| Crystal | System | Method | Remark | Result |
|---|---|---|---|---|
| gaseous PO2⁺ | cation of: phosphorus dioxide | ωB97M-V//ωB97X-D3(BJ) | - | multiplicity of the electronic ground state 1 |
| dissociation of adsorbed CH3C(C)O into adsorbed CH2C(C)O and H on Ru(10-15) | - | rev-vdW-DF2 | not checked against measurements | ΔEr (each adsorbed species calculated separately) -0.35 eV |
| gas-phase DEA reaction SnH3Cl + e⁻ → SnH3⁻ + Cl | - | CCSD(T)//ωB97X-D3(BJ) | not checked against measurements | thermochemical threshold at 0 K 2.05 eV |
| solid Ru(C10H14)(C10H8) (C10H14 has SMILES CC1=CCC2C=CCC1C2, C10H8 has SMILES c1ccc2ccccc2c1) | molecular crystal, space group P21/c, 4 formula units per primitive cell | r²SCAN-D4//rev-vdW-DF2 | the same calculation in rev-vdW-DF2 missed its lab check on differences between like compounds | sublimation energy excluding zero-point and thermal contributions 116.9 kJ mol⁻¹; ΔH_sub(298 K) estimated as ΔE_static − 2RT 111.9 kJ mol⁻¹; change in D4 dispersion energy on sublimation (static, gas minus crystal) 80.6 kJ mol⁻¹ |